Relaxed structures from a DFT study of ZnEt2 adsorbed on fluorinated rutile GeO2(110), with 5.6 terminal F and 5.6 bridging F per nm²

They can include metastable forms and reference structures, such as a clean host or a free molecule. Learned potentials proposed many of the starting structures, and made any amorphous part.

A slab (C4F24Ge48H10O84Zn), relaxed in r2SCAN+rVV10 with the first 78 atoms held:
171
Lattice="10.6193 0 0 3.3333 10.0826 0 0 0 37" pbc="T T F"
F 0.001 0 5
F 2.326 1.68 5
F 4.652 3.361 5
F 6.977 5.042 5
F 9.302 6.722 5
F 11.627 8.402 5
F 6.473 0.841 5.663
F 8.798 2.521 5.663
F 11.123 4.201 5.662
F 2.83 5.882 5.662
F 5.155 7.562 5.662
F 7.481 9.243 5.663
Ge 0 0.001 6.717
Ge 2.326 1.681 6.717
Ge 4.651 3.361 6.717
Ge 6.977 5.042 6.717
Ge 9.302 6.722 6.717
Ge 11.627 8.403 6.717
O 8.725 0.173 6.83
O 4.22 1.508 6.831
O 11.05 1.853 6.83
O 6.546 3.189 6.831
O 2.756 3.534 6.83
O 8.871 4.869 6.831
O 5.082 5.214 6.83
O 11.197 6.55 6.83
O 7.407 6.895 6.83
O 2.903 8.23 6.83
O 9.733 8.575 6.83
O 5.228 9.91 6.83
Ge 5.31 0.001 6.934
Ge 7.635 1.681 6.933
Ge 9.961 3.361 6.933
Ge 1.667 5.042 6.933
Ge 3.992 6.722 6.933
Ge 6.318 8.403 6.933
O 6.473 0.841 8.081
O 8.798 2.521 8.082
O 11.123 4.201 8.081
O 2.829 5.882 8.081
O 5.155 7.562 8.081
O 7.48 9.243 8.081
O 0.001 0 8.687
O 2.326 1.681 8.687
O 4.651 3.361 8.687
O 6.977 5.042 8.687
O 9.302 6.722 8.687
O 11.628 8.402 8.687
Ge 1.163 0.841 9.883
Ge 3.489 2.521 9.883
Ge 5.814 4.201 9.883
Ge 8.139 5.882 9.883
Ge 10.465 7.562 9.883
Ge 12.79 9.243 9.883
O 8.341 0.704 9.957
Ge 6.473 0.841 10.008
O 4.604 0.977 9.957
O 10.666 2.385 9.957
Ge 8.798 2.521 10.009
O 6.93 2.657 9.957
O 2.373 4.065 9.957
Ge 11.123 4.201 10.009
O 9.255 4.338 9.958
O 4.698 5.745 9.957
Ge 2.83 5.882 10.008
O 11.581 6.018 9.957
O 7.023 7.426 9.957
Ge 5.155 7.562 10.008
O 3.287 7.699 9.958
O 9.349 9.106 9.957
Ge 7.481 9.243 10.008
O 5.612 9.379 9.957
O 0 0.001 11.112
O 2.326 1.681 11.112
O 4.651 3.361 11.112
O 6.976 5.042 11.112
O 9.302 6.722 11.112
O 11.627 8.403 11.112
O 6.468 0.837 11.895
O 8.794 2.518 11.891
O 11.128 4.204 11.891
O 2.834 5.885 11.897
O 5.156 7.562 11.899
O 7.48 9.242 11.898
Ge 0 0 12.982
Ge 2.326 1.681 12.982
Ge 4.651 3.361 12.984
Ge 6.976 5.042 12.982
Ge 9.302 6.723 12.982
Ge 11.627 8.402 12.984
O 8.75 0.138 13.059
O 4.193 1.545 13.062
Ge 7.626 1.674 13.107
O 11.074 1.82 13.056
O 6.521 3.223 13.059
Ge 9.962 3.362 13.089
O 2.781 3.499 13.059
O 8.847 4.902 13.056
Ge 1.676 5.048 13.11
O 5.109 5.177 13.063
O 11.171 6.584 13.059
Ge 3.995 6.724 13.125
O 7.435 6.856 13.063
O 2.876 8.267 13.062
Ge 6.318 8.402 13.121
O 9.759 8.538 13.062
O 5.2 9.949 13.063
Ge 8.64 10.08 13.124
O 6.474 0.842 14.335
O 8.802 2.523 14.314
O 11.121 4.199 14.317
O 2.826 5.88 14.338
O 5.155 7.562 14.336
O 7.48 9.243 14.336
O 10.614 0.009 14.939
O 2.32 1.689 14.94
O 4.648 3.362 14.941
O 6.983 5.034 14.939
O 9.308 6.714 14.94
O 11.628 8.399 14.941
Ge 1.171 0.83 16.073
Ge 3.492 2.517 16.081
Ge 5.81 4.206 16.078
Ge 8.131 5.893 16.073
Ge 10.462 7.567 16.081
Ge 12.793 9.238 16.078
O 8.373 0.678 16.213
O 4.58 1.013 16.209
O 10.687 2.358 16.228
Ge 8.793 2.518 16.208
O 6.915 2.696 16.213
O 2.383 4.026 16.225
Ge 11.127 4.204 16.219
O 9.236 4.366 16.228
O 4.723 5.71 16.208
O 11.546 6.041 16.225
O 7.048 7.392 16.201
O 3.26 7.733 16.208
O 9.376 9.072 16.209
O 5.587 9.413 16.201
Ge 6.47 0.839 16.294
Ge 2.833 5.884 16.298
Ge 5.155 7.563 16.294
Ge 7.48 9.242 16.294
F 0.004 0.01 17.376
F 2.316 1.678 17.378
F 4.653 3.362 17.372
F 6.987 5.042 17.376
F 9.296 6.714 17.378
F 11.629 8.405 17.372
F 6.494 0.856 18.029
F 8.802 2.524 18.017
F 11.105 4.189 18.047
F 2.817 5.872 18.03
F 5.155 7.562 18.024
F 7.481 9.243 18.024
Zn 9.978 3.342 19.509
H 9.121 0.492 19.694
H 0.883 1.471 19.698
H 7.003 3.453 19.7
H 8.7 5.389 19.671
C 10.746 1.725 20.446
C 8.689 4.608 20.437
C 9.664 0.693 20.619
C 7.366 3.917 20.618
H 6.607 4.648 20.927
H 13.44 9.823 20.941
H 8.939 0.984 21.38
H 11.211 2.064 21.369
H 7.409 3.15 21.392
H 9.167 4.948 21.352
